With DFT (r2SCAN), we obtain for tetragonal ordered HgSe0.5S0.5 (110) (space group P-4m2) (remark: on (110), next to Hg and S) a barrier to splitting gaseous H2 in r2SCAN of 1.239 eV, an energy of H2's fragments side by side in r2SCAN of 0.46 eV and a transition-state energy for splitting H2 in r2SCAN of 1.24 eV. With the study of a molecule's splitting in DFT (r²SCAN, on a path from the gas that only a learned potential relaxed), we obtain for hexagonal Ca2IrO4 (11-20) (space group P-62m) (remark: on the CaO side of (11−20)) a barrier to splitting gaseous H2 in r2SCAN of 0 eV.